DFT results

MgZn6Se6Te (space group R3m) by r2SCAN meta-GGA → lowest zone-center optical phonon frequency (negative if imaginary) 25.60 1/cm, Tr(κL)/3 at room temperature 9.373 W/m-K, lattice thermal conductivity κ⊥ (normal to c) at room temperature 10.33 W/m-K, lattice thermal conductivity parallel to c (300 K) 7.462 W/m-K, average lattice thermal conductivity of the isotopically pure crystal at room temperature 9.854 W/m-K
Rb2InBiI6 (space group R3), at 3 GPa by DSH → calculated min. direct gap 1.769 eV